wurtzite MgTe [P63mc], -1% biaxial strain in the (0001) plane
functional: GGA-PBE
remark: without LO-TO splitting
top zone-centre optical mode: 260 cm⁻¹

rhombohedral Y2Mn11Co6C3 [R-3m, no. 166]
functional: GGA-PBE
formation enthalpy: -0.03 eV atom⁻¹

BP, ultrathin sheet
functional: PET-OMat-S (machine-learned potential)
formation enthalpy: -0.04 eV atom⁻¹

rhombohedral Ga3In2P5 [R3m, no. 160]
functional: LDA
average electron effective mass: 0.08 m0